Calculated properties

Within transition-state theory on r2SCAN+rVV10, the reaction Co(CO)3(NO) → Co(CO)2(NO)* + CO at a full inhibitor layer of (dimethylamino)trimethylsilane (bound by SiMe3(NMe2) + H* → SiC3H9* + C2H7N; 0.7 per nm²) on methylated amorphous SiO2 (a model of SiOCH), with 2.8 Si-CH3 and 1.4 OH per nm² (1.45 nm² cell, gas at 10 Pa) (remark: not checked against measurements; from a constrained structure, not a true saddle; one patch of a glass that a learned potential made; the slab may have a lower form; with estimated vibrations) is found to have a log10 of the net rate per site in s⁻¹ at 150 °C, for this reaction in the absence of competing ones of -12.7, a log10 of the net rate per site in s⁻¹ at 250 °C, for this reaction in the absence of competing ones of -10.2 and a log10 of the net rate per site in s⁻¹ at 350 °C, for this reaction in the absence of competing ones of -8.4.

Within optB88-vdW//r2SCAN+rVV10, the reaction [C3H7O]* + Ru(tmm)(CO)3 → [C3H7O]Ru(tmm)(CO)2* + CO (Ru(tmm)(CO)3 = tricarbonyl(trimethylenemethane)ruthenium) at a full inhibitor layer of isopropanol (bound by iPrOH → C3H7O* + ½ H2; 5.0 per nm²), less one molecule per cell, on bare (100) face of TiN (1.78 nm² cell) (remark: not checked against measurements; from a constrained structure, not a true saddle; its electronic state is in doubt; other bonds change too) is found to have a surface reaction barrier starting from the adsorbed state of 3.80 eV.

Within HSE06-D3(BJ)//r2SCAN+rVV10, the reaction O-[C6H11]* + MoO2Cl2 → O-MoOCl2(O[C6H11])* at a full inhibitor layer of 3-hexyne (bound by hexyne + H* → C6H11*; 2.7 per nm²) on native oxide of tungsten, modeled as amorphous WO3 with 4.1 OH per nm² (1.46 nm² cell) (remark: not checked against measurements; a surface atom is drawn up, over an unknown barrier; from a constrained structure, not a true saddle; its electronic state is in doubt; one patch of a glass that a learned potential made) is found to have an E_TS − E(separated reactants) of 1.66 eV and a surface reaction barrier starting from the adsorbed state of 2.31 eV.

Tetrakis(dimethylamido)hafnium adsorbed on a full inhibitor layer of butyltrihydroxysilane (bound by Si(nBu)(OH)3 → SiC4H11O3* + ½ H2; 5.1 per nm²) on bare Ru(0001) (1.57 nm² cell) was studied in transition-state theory on r2SCAN+rVV10 (remark: not checked against measurements; with estimated vibrations), where its log10 k_des (k_des in s⁻¹) for desorption of the intact molecule at 150 °C equals 12.4.

Within transition-state theory on rev-vdW-DF2//r2SCAN+rVV10, the reaction O-H* + Hf(NMe2)4 → O-Hf(NMe2)3* + HNMe2 (Hf(NMe2)4 = tetrakis(dimethylamido)hafnium) at a full inhibitor layer of hexanethiol (bound by HexSH + OH* → C6H13S* + H2O; 4.2 per nm²), less one molecule per cell, on amorphous HfO2 with 6.7 OH per nm² (1.19 nm² cell, gas at 10 Pa) (remark: not checked against measurements; from a constrained structure, not a true saddle; one patch of a glass that a learned potential made; the top may be a constrained point on the way into the layer; with estimated vibrations) is found to have a log10 of the first-order rate constant for reaction of the adsorbed species, in s⁻¹, at 250 °C of -4.9.

(cyclopentadienyl)trimethoxohafnium adsorbed on a full inhibitor layer of butanethiol (bound by BuSH → C4H9S* + ½ H2; 6.1 per nm²), less one molecule per cell, on bare W(110) (1.48 nm² cell, gas at 10 Pa) was studied in transition-state theory on r2SCAN+rVV10 (remark: not checked against measurements; the reference layer relaxed to a lower form; with estimated vibrations), where its base-10 logarithm of the equilibrium fractional coverage of the intact adsorbate at 250 °C, without reactions equals -8.3.

The reaction C4H11O3Si* + H2 → Si(nBu)(OH)3 + H* at a full inhibitor layer of butyltrihydroxysilane (bound by Si(nBu)(OH)3 + OH* → SiC4H11O3* + H2O; 3.6 per nm²) on amorphous Al2O3 with 7.2 OH per nm² (1.11 nm² cell, gas at 10 Pa) was studied in transition-state theory on r2SCAN+rVV10 (remark: this method missed its lab check on layers' densities and losses; one patch of a glass that a learned potential made; the slab has a lower form), where its Arrhenius activation energy of the reaction from the adsorbed state at 250 °C equals 2.16 eV, its log10 of the attempt frequency for reaction from the adsorbed state in s⁻¹ at 250 °C equals 8.9, its log10 of the first-order rate constant for reaction of the adsorbed species, in s⁻¹, at 250 °C equals -12.0, its log10(k_−1/s⁻¹) for the reverse step at 250 °C equals 8.0, its E_a for desorption of the gaseous product (Arrhenius, 250 °C) equals 1.15 eV and its log10 of the attempt frequency for desorption of the volatile product in s⁻¹ at 250 °C equals 20.4.

The reaction RuO4 → RuO3(Cl)* + O* (insertion of its Ru=O into the surface's bond to Cl, with what it took from the surface in brackets, in which further bonds part too) on Cl(0.5 ML, fourfold hollow)/Cu(100) in a c(2×2) structure (1.01 nm² cell, gas at 10 Pa) was studied in transition-state theory on rev-vdW-DF2//r2SCAN+rVV10 (remark: this method missed its lab check on sticking probabilities; a higher saddle may lie on the way; other bonds change too; the product can fall back, so it assumes a further step that takes 1 s; the saddle may be that of another motion), where its log10 of the net rate per site in s⁻¹ at 150 °C, for this reaction in the absence of competing ones equals -13.7, its log10 of the net rate per site in s⁻¹ at 250 °C, for this reaction in the absence of competing ones equals -12.8, its log10 of the net rate per site in s⁻¹ at 350 °C, for this reaction in the absence of competing ones equals -12.7 and its log10 of the net rate per site in s⁻¹ at 450 °C, for this reaction in the absence of competing ones equals -12.7.

Within r2SCAN+rVV10, tetrakis(dimethylamido)hafnium adsorbed on a full inhibitor layer of (dimethylamino)trimethylsilane (bound by SiMe3(NMe2) + H* → SiC3H9* + C2H7N; 3.3 per nm²) on Si0.5Ge0.5(100), with OH on each dimer's Si and H on its Ge, on alternate sides of the row (1.22 nm² cell) (remark: not checked against measurements; one random arrangement of the alloy) is found to have an energy change on adsorption of the intact molecule (negative if bound) of -0.62 eV.

Bis(ethylcyclopentadienyl)ruthenium adsorbed on a full inhibitor layer of pinacolborane (bound by HBpin + H* → BC6H12O2* + H2; 1.7 per nm²), less one molecule per cell, on a-Si3N4 surface bearing 4.3 NH2 groups and 4.3 NH groups per nm² (1.16 nm² cell) was studied in rev-vdW-DF2//r2SCAN+rVV10 (remark: not checked against measurements; one patch of a glass that a learned potential made; the slab has a lower form), where its energy change on adsorption of the intact molecule (negative if bound) equals -1.05 eV.

Tricarbonyl(trimethylenemethane)ruthenium adsorbed on a full inhibitor layer of aniline (bound by aniline + OH* → C6H6N* + H2O; 4.3 per nm²) on a-InGaZnO4 (6.9 OH/nm²) (1.16 nm² cell) was studied in optB88-vdW//r2SCAN+rVV10 (remark: not checked against measurements; one patch of a glass that a learned potential made; the slab has a lower form), where its energy change on adsorption of the intact molecule (negative if bound) equals -0.73 eV.

The reaction HfCp(NMe2)3 → C11H22HfN3* + H* (by C-H scission, on the surface's metal atoms; HfCp(NMe2)3 = (cyclopentadienyl)tris(dimethylamido)hafnium) on Mo(110), with half a layer of O in threefold hollows (2×1) (1.12 nm² cell) was studied in rev-vdW-DF2//r2SCAN+rVV10 (remark: r2SCAN+rVV10 missed its lab check on barriers; a lower path may exist; crowded by its periodic images; other bonds change too), where its surface reaction barrier starting from the adsorbed state equals 0.67 eV.

Within HSE06-D3(BJ)//r2SCAN+rVV10, the reaction [C4H9S]* + Hf(NMe2)4 → NMe2* + [C4H9S]Hf(NMe2)3 (Hf(NMe2)4 = tetrakis(dimethylamido)hafnium) at a full inhibitor layer of butanethiol (bound by BuSH + NH2* → C4H9S* + NH3; 3.4 per nm²) on silicon (100)-(2×1) surface in which every dimer carries one NH2 group and one hydrogen atom (NH2 always on the same side of the row) (1.18 nm² cell) (remark: not checked against measurements) is found to have an E_TS − E(separated reactants) of 1.52 eV, a surface reaction barrier starting from the adsorbed state of 2.21 eV, a ΔE_rxn (separated reactants → adsorbed products) of -1.01 eV and an overall reaction energy, separated reactants to separated products of 0.04 eV.